Computed values

formula & symmetry & system & theory & result \\
\hline
CrNbO4 & Imma & - & r2SCAN+U & heat of formation -2.74 eV atom⁻¹ \\
PdPtSe2 & P42/m & - & r2SCAN meta-GGA & heat of formation -0.38 eV atom⁻¹ \\
RbK2Br3 & I4/m & - & r2SCAN+rVV10 & heat of formation -1.94 eV atom⁻¹ \\
Re3S2Cl5 & R3 & no spin & DFT (PBE) & calculated smallest direct band-gap energy Eg,dir 2.12 eV \\